At the r²SCAN+rVV10 level, tetrakis(dimethylamido)hafnium adsorbed on a full inhibitor layer of benzenethiol (bound by PhSH + OH* → C6H5S* + H2O; 4.2 per nm²) on amorphous HfO₂ with 6.7 OH/nm² (supercell area of 1.19 nm²) (remark: not checked against measurements; one patch of a glass that a learned potential made) shows an adsorption energy for molecular (undissociated) adsorption, negative if favorable of -0.75 eV. According to RPBE, a single Au adatom on Mo(110) (remark: the same calculation in r2SCAN+rVV10 missed its lab check on barriers) has a hopping barrier along the easiest diffusion direction of 0.168 eV. At the HSE06-D3(BJ)//r²SCAN+rVV10 level, the etch step SF4(g) → 3 F (each on 1 Si) + SF (on 1 N), with the surface's Si-N parted (SF4 breaking its S-F bond) on bare β-Si3N4(0001) (1.50 nm² cell) (remark: the surface is metastable, as it has a lower form) shows a calculated E_gap (thin slab, incl. surface states, before reaction) of 3.77 eV, a vacuum-aligned HOMO level of the starting slab of -6.76 eV, an E_LUMO (slab, before reaction, vs. vacuum) of -2.99 eV and a calculated post-reaction thin-slab bandgap (products adsorbed, surface states included) of 1.62 eV. At the DFT-PBEsol level, polar orthorhombic (Pca21) HfO₂ with Sn on 6.25% of the cation sites (0 GPa, one Hf₃₀Sn₂O₆₄ quasirandom supercell, spatially uniform +P to −P switching, cross-plane oxygen motion through Pbcm) (remark: the same calculation in r2SCAN+rVV10 missed its lab check; real films switch at far lower fields) shows an ideal coercive field from the steepest point of the switching energy profile, forward of 17.4 MV/cm and an intrinsic coercive field from the maximum slope of the switching path, backward of 17.3 MV/cm. According to RPBE//rev-vdW-DF2, the reaction Si(CH3)2(N(C(CH3)(NCH(CH3)2))(CH(CH3)2))* → Si(CH3)(N(C(CH3)(NCH(CH3)2))(CH(CH3)2))* + CH3* on Cu(111) (remark: a lower path, on which other bonds change too, may exist; the barrier may be too low, as DFT didn't follow the whole path) has a forward barrier E_a,fwd, referenced to the adsorbed reactant of 1.86 eV. According to CCSD(T)//ωB97X-D3(BJ), dissociative ionization of gas-phase RuH(CO)₂ by electron impact to give Ru(CO)₂⁺ + H + 2e⁻ (remark: not checked against measurements) has a thermodynamic threshold energy at 0 K of 10.18 eV. According to DFT-r2SCAN, an O atom (bonded to 2 In and 2 Zn; 2.72 Å from the defect) at an O vacancy (charge +2; the missing O was bonded to 2 In, 1 Ga and 1 Zn; nearest metals Ga at 2.1 Å, Zn at 2.4 Å, In at 2.4 Å, In at 2.6 Å and Ga at 3.2 Å) in amorphous multicomponent oxide with In, Ga and Zn cations in a mole ratio of 2:1:2 (remark: such values missed their lab check; a learned potential made the glass) has a ¹⁷O NMR quadrupolar coupling parameter C_Q of -2.29 MHz and a η (EFG) of 0.80. According to PBEsol + Boltzmann transport with a constant relaxation time, Ga₃Pd₇ (space group C2/m, #12) (r2SCAN-relaxed structure, b < c < a) (remark: the same calculation in r2SCAN missed its lab check on Hall coefficients for a constant mean free path; so anisotropic that a polycrystal's value can lie far from the mean) has an orientationally averaged weak-field ordinary Hall coefficient at 295 K of 1.03 ×10⁻¹⁰ m³/C. According to PBE0-D3(BJ)//ωB97X-D3(BJ), the gas-phase DEA reaction BCl₂(O₂CH) + e⁻ → BCl(O₂CH)⁻ + Cl (remark: not checked against measurements) has a thermodynamic threshold energy at 0 K of 3.23 eV. According to RPA+rSE@PBEsol//r²SCAN+rVV10, GaMe3 adsorbed on α-cristobalite SiO2(101) with 4.9 single silanols per nm² (0.61 intact molecules per nm²) (remark: not checked against measurements) has an E_ad (negative values indicate attraction to the surface) of -0.74 eV. According to HSE06 on r²SCAN geometries, an In atom (bonded to 5 O; 3.42 Å from the defect) at an O vacancy (charge +2; the missing O was bonded to 2 In and 1 Ga; nearest metals In at 2.2 Å, Ga at 2.9 Å, Zn at 3.2 Å, In at 3.4 Å and Ga at 3.8 Å) in amorphous multicomponent oxide with In, Ga and Zn cations in a mole ratio of 2:1:1 (remark: such values missed their lab check, which had only other elements; a learned potential made the glass) has a ¹¹⁵In NMR quadrupolar coupling parameter C_Q of -406 MHz. According to harmonic transition-state theory on rev-vdW-DF2, the reaction Al(C2H5)3Cl* → Al(C2H5)2Cl* + C2H5* on Al-terminated Al3Ti(110) (remark: this method missed its lab check on barriers; an earlier saddle may be higher; only an estimate, as no saddle converged; further bonds break past the saddle) has a log10 of the forward rate coefficient in s⁻¹ at 200 °C of 9.8, a log10 of the forward rate coefficient in s⁻¹ at 300 °C of 10.3, a log10 of the forward rate coefficient in s⁻¹ at 400 °C of 10.7 and a base-10 logarithm of the per-site reverse rate constant in s⁻¹ at 300 °C and unit coverages of 7.2. At the LAK on r²SCAN geometries level, an In atom (neighbours O at 2.03, 2.08, 2.12, 2.12 and 2.25 Å; nearest metal Ga at 3.00 Å; 2.3 Å from the defect) at an O vacancy (charge +2; the missing O was bonded to 3 In; nearest metals In at 2.3 Å, In at 2.5 Å, In at 2.7 Å, Ga at 3.3 Å and Ga at 3.9 Å) in amorphous multicomponent oxide with In, Ga and Zn cations in a mole ratio of 1:2:1 (remark: such values missed their lab check, which had only other elements; a learned potential made the glass) shows a ¹¹⁵In NMR quadrupolar coupling parameter C_Q of 308 MHz and a η (EFG) of 0.63. At the harmonic transition-state theory on rev-vdW-DF2 level, the formation of TiBr* and HBr* from TiBr₂* and H* on the silicon-terminated TiSi(210) surface (indexed with b < c < a) (remark: this method missed its lab check on barriers; the saddle is mainly another motion than the bond's breaking) shows a log10 of the forward reaction rate per site in s⁻¹ at unit coverages and 200 °C of -13.1, a log10 of the forward reaction rate per site in s⁻¹ at unit coverages and 300 °C of -8.2, a log10 of the forward reaction rate per site in s⁻¹ at unit coverages and 400 °C of -4.8 and a base-10 logarithm of the per-site reverse rate constant in s⁻¹ at 300 °C and unit coverages of 11.2. At the ωB97M-V//r²SCAN+rVV10 level, SiMe3(OMe) adsorbed on a free monolayer of MoS2 (0.72 intact molecules per nm²) (remark: not checked against measurements) shows an E_ad (negative values indicate attraction to the surface) of -0.53 eV. At the DFT-HSE06 level, an oxygen divacancy in sinoite (Si₂N₂O) (charge -1, spin 1/2, about Cs symmetry, nucleus: Si with 1 O at 1.64 Å and 3 N at 1.72 to 1.73 Å, 3.07 Å from the atom with the most spin, mean of 2 alike) (remark: the isotropic part lacks core polarization) shows an eigenvalue of A(²⁹Si) closest to zero of -55.7 MHz, a median-magnitude eigenvalue of A(²⁹Si) of -55.9 MHz and a silicon-29 hyperfine interaction along the principal axis of strongest coupling of -62.7 MHz. According to r²SCAN+rVV10, Mo(CO)₆ on bare CoSi₂(111) terminated by a Si-Co-Si trilayer (0.91 intact molecules per nm²) (remark: at best metastable, as a reacted form is lower in r2SCAN+rVV10) has a deformation energy of the substrate of 0.57 eV, a molecular deformation energy on adsorption of 2.18 eV, an interaction energy between the deformed adsorbate and the deformed surface of -3.39 eV and a non-local dispersion part of the adsorption energy of -0.70 eV. According to RPBE//rev-vdW-DF2, *HCOO → *HCO + *O over W(110) (remark: the saddle has no imaginary mode on a rigid slab; the saddle is mainly another motion than the bond's breaking) has a forward barrier E_a,fwd, referenced to the adsorbed reactant of 0.12 eV. At the HSE06 on r²SCAN geometries level, the γ-line for a rigid shift of 1/2[11̄0] on the (111) plane of BP (space group F4̄3m, #216) (on the shuffle plane) (remark: not checked against measurements) shows an unstable stacking fault energy γ_usf with in-plane relaxation also allowed of 3756 mJ/m². At the ωB97M-V//ωB97X-D3(BJ) level, gaseous Si(OtBu) (name: (tert-butoxo)silicon) shows a lowest-energy spin multiplicity of 2. At the r²SCAN+rVV10 level, the reaction O-H* + MoO2Cl2 → O-MoO2Cl* + HCl at a full inhibitor layer of butylamine (bound by BuNH2 + OH* → C4H10N* + H2O; 3.6 per nm²) on amorphous Al₂O₃ with 7.2 OH/nm² (supercell area of 1.11 nm²) (remark: not checked against measurements; an unconfirmed saddle; one patch of a glass that a learned potential made; the slab has a lower form) shows a ΔE_TS (vs. separated reactants) of -0.30 eV and a barrier height measured from the adsorbed state of 0.67 eV. At the rev-vdW-DF2 level, an ordered monolayer of the silanetriol C18H40O3Si (O-H* + R-Si(OH)3 → O-Si(OH)2R* + H2O, R = octadecyl) on 4H-SiC(0001), with one OH on each top Si atom (packing density 4.07 molecules/nm², 1 per supercell) (remark: not checked against measurements; on the hexagonally stacked one of this polytype's two terraces; the silanes aren't cross-linked) shows a ΔE_rxn per molecule (vs uncoated surface + gas, negative if favourable) of -1.88 eV and an area-normalised energy of reaction between the uncoated substrate and the vapour (negative when exothermic) of -7.7 eV/nm². At the r²SCAN+rVV10 level, a 3-atom Au cluster on bare wurtzite ZnO(10-10) (lowest heaped or upright form) shows a minimum Au-Au interatomic distance in the cluster of 2.54 angstrom, a min. distance to a surface oxygen atom of 2.08 angstrom, a net atomic charge summed over the cluster, Bader method of -0.03 e, a total Hirshfeld spin moment of the cluster of 0.6 μ_B and an energy to detach the cluster from the support with its shape held frozen (positive if bound) of 3.33 eV. At the PBEsol + Boltzmann transport with a constant mean free path level, D022 VAl₃ (space group I4/mmm, #139) (cell and coordinates from the r²SCAN meta-GGA) (remark: not checked against measurements) shows a relative resistivity change in a transverse magnetic field (orbital effect, averaged over three axes, B times mean free path of 100 T nm) of 2.5 %, a relative resistivity change in a transverse magnetic field (orbital effect, averaged over three axes, B times mean free path of 1000 T nm) of 80 %, a relative resistivity change from orbital motion in a longitudinal magnetic field, averaged over three axes at Bℓ = 100 T nm of 0.63 % and a relative resistivity change from orbital motion in a longitudinal magnetic field, averaged over three axes at Bℓ = 1000 T nm of 9.3 %. According to harmonic transition-state theory on r²SCAN+rVV10//rev-vdW-DF2, *SiCl₂I₂ → *SiCl₂I + *I on t-MoSi₂(112) (tetragonal phase, Si-terminated) (remark: the same calculation in rev-vdW-DF2 missed its lab check on barriers; an adsorbate has partly split) has a log10 of the forward rate coefficient in s⁻¹ at 200 °C of 10.6, a log10 of the forward rate coefficient in s⁻¹ at 300 °C of 11.0 and a log10 of the forward rate coefficient in s⁻¹ at 400 °C of 11.2. At the DFT-HSE06 level, interstitial F in amorphous InGaZnO4 (at a site where it rests at charge -1 as a fluoride ion, with F bonded to Zn at 2.07 Å, Zn at 2.10 Å, Zn at 2.11 Å, Fermi level at the conduction band minimum, against ½F2) (remark: a learned potential made the glass; not checked against measurements; one site in one model; includes a lasting rearrangement of the glass) shows an energy of formation for charge state -1 of -3.13 eV. At the DFT-r2SCAN level, an O atom (bonded to 1 In and 2 Ga; 3.65 Å from the defect) at interstitial H (charge +1; as a hydroxyl; nearest metals Ga at 2.5 Å, In at 2.7 Å, Ga at 2.8 Å, In at 3.1 Å and Ga at 3.2 Å) in amorphous multicomponent oxide with In, Ga and Zn cations in a mole ratio of 1:4:1 (remark: not checked against measurements; a learned potential made the glass; without the cell's charged background, about 0.2 eV higher per unit of positive charge; with the core hole its sign may differ) shows an O 1s binding energy shift without final-state effects, relative to the O average in the defect-free film of -0.37 eV and a ΔE_B(O 1s, initial state) with respect to the same site in the defect-free cell of -0.04 eV. According to DFT-HSE06, the (201)[010] symmetric tilt grain boundary in rutile SnO2 (remark: from thin grains and few k-points, so it can be tenths of an eV off; the two grains' band edges are offset, which narrows the gap; may depend on the cell's size) has a calculated E_gap of 2.64 eV, an energy of the highest occupied state relative to the bulk valence-band top of -0.01 eV and a lowest unoccupied level relative to the bulk conduction band minimum of -0.21 eV. At the DD-RSH-CAM level, Re on Sn's site in α-SnO (space group P4/nmm) shows a closest rhenium–oxygen distance, charge state +1 of 1.99 angstrom, a magnitude of the Re displacement from its lattice site for defect charge +1 of 0.65 angstrom, a closest rhenium–oxygen distance, charge state 0 of 2.00 angstrom and a magnitude of the Re displacement from its lattice site for defect charge 0 of 0.68 angstrom. At the TASK on r²SCAN+rVV10 geometries level, a metal–ferroelectric–metal stack (Pca2_1 Hf₀.₅Zr₀.₅O₂ (001) film, TaN (001) electrodes, short-circuited) (8 cation layers, ordered alloy, rock-salt TaN strained to match the film, abrupt interfaces, single domain, polarization referenced to cubic fluorite) (remark: the same calculation in r2SCAN+rVV10 missed its lab check; the electrode is strained by up to 6.9%; includes any change in the interface's bonding) shows a Φ_n(P away from electrode) − Φ_n(P toward electrode) of 0.45 eV. At the scalar-relativistic PBE0 level, an isolated pair of neutral Se and Kr atoms (lowest electronic state found, relative to the separate atoms) (remark: not checked against measurements) shows an interaction energy at a separation of 0.3 Å of 7893.4 eV, an interaction energy at a separation of 0.35 Å of 5317.4 eV, an interaction energy at a separation of 0.4 Å of 3712.1 eV, an interaction energy at a separation of 0.45 Å of 2644.9 eV, an interaction energy at a separation of 0.5 Å of 1948.5 eV and an interaction energy at a separation of 0.6 Å of 1098.9 eV. At the transition-state theory on r²SCAN+rVV10 (no better than guessing on published processes) level, the initial uptake of dichlorobis(cyclopentadienyl)hafnium with no inhibitor on clean Ru(0001) surface versus an a-HfO₂ surface with 6.7 OH groups per nm² (at 10 Pa precursor) (remark: this method missed its lab check on sticking probabilities; first steps on ideal surfaces, not a film's selectivity; one patch of a glass that a learned potential made; this approach missed its lab check on selectivity; uptake on Ru(0001) may be too high) shows a log10 of the uptake selectivity for Ru(0001) over HfO₂ (ratio of rates) at 150 °C of 0.0, a log10 of the uptake selectivity for Ru(0001) over HfO₂ (ratio of rates) at 250 °C of 0.1 and a log10 of the uptake selectivity for Ru(0001) over HfO₂ (ratio of rates) at 350 °C of 0.4.